Calculated properties

compound & case & method & result \\
\hline
gaseous CoFCl & name: chlorofluorocobalt & ωB97X-D3(BJ) & R_Co–F 1.746 angstrom; R_Co–Cl 2.114 angstrom; angle Cl-Co-F 180 ° \\
gaseous CoF(CO)2⁺ & quartet, cation of: dicarbonylfluorocobalt & ωB97X-D3(BJ) & R_Co–F 1.716 angstrom; centre-to-ligand Co–C distance 2.085 angstrom; bond angle ∠(C–Co–C) 114 °; smallest angle subtended at cobalt by its carbon and fluorine neighbours 116 °; largest ∠C–Co–F 117 ° \\